## In$_{4}$Al$_{2}$As$_{3}$Sb$_{3}$ [P1, No. 1], neutral Va$_{\mathrm{Al}}$ (next to 3 As and 1 Sb), relative to the pure elements, supercell of 24 atoms
MACE-MPA-0 (machine-learned potential) results
E$_{form}$: 1.71 eV

## Co$_{2}$NiCu$_{2}$(001) [Immm, No. 71], 12.4-Å-thick slab
DFT-PBEsol results
density of states within about 0.2 eV of the Fermi energy: 1.246 states/eV per atom
spin polarisation near the Fermi level: -66.84 %
maximum local spin moment: 1.854 μB

## ZrO2 [Pca21], (100) surface, 10.6 Å film
DFT-PBE results
specific surface energy: 1.10 J/m^2
lab value: ZrO2 (amorphous): mean surface energy 0.5 J/m² (surface in air, drop solution calorimetry)

## InYAl$_{2}$N$_{4}$ [P$\bar{4}$2m, No. 111], C$_{\mathrm{N}}$, doped with 12.5% carbon
DFT-PBE results
net magnetic moment of the simulation cell (spin only): 1 μB
maximum local spin moment: 0.547 μB

## Zn2SSe [P63mc], (10-10) surface, 6.8 Å film
DFT-PBE results
CBM depth below vacuum: 3.90 eV

## Na3PN2O6 [Imm2], (010) surface, 5.2 Å film
HSE06@PBE results
CBM depth below vacuum: 2.01 eV

## InBP$_{2}$(11$\bar{2}$0) [P3m1, No. 156], 3.7-Å-thick slab
DFT-PBE results
ionization potential: 5.25 eV

## NiCuAl(010) [Cm, No. 8], 6.8-Å-thick slab
PET-OMat-S (machine-learned potential) results
specific surface energy: 1.78 J/m^2